rutile-structured TiO2 with 1 magnesium substituted for titanium and 1 missing oxygen atom per 8 formula units (lowest-energy configuration found, (110) film under +2% biaxial strain, space group P1) was studied in r2SCAN+rVV10 (remark: not checked against measurements; for one orientation of the dopants), where its mean bond length of Mg equals 2.017 Å, its shortest bond of Mg equals 1.984 Å, its effective coordination number of Mg equals 5, its largest displacement of Mg from its ideal site equals 0.17 Å, its mean bond length of Ti equals 1.934 Å and its shortest bond of Ti equals 1.757 Å.